Computed values

Crystal & Space group & Functional & Heat of formation [eV per atom] \\
\hline
AlPGeS & P3m1 & r2SCAN+D3(BJ) & -0.56 \\